Computed values

Q: What does r²SCAN+rVV10 give for a free-standing (111) film of 6 cation layers cut from cubic (fluorite, Fm-3m) CeO2 (1×2 cell, bare, doped with 1 Hf for Ce per 102 Å² cell, dopants in the outermost cation layer) (remark: not checked against measurements)?
A: The mean effective coordination number of Hf is 6.0, the mean bond length of Hf is 2.161 Å, the mean Bader charge of Hf is 2.63 e and the mean change in the bond vectors far from the dopants is 0.00 Å.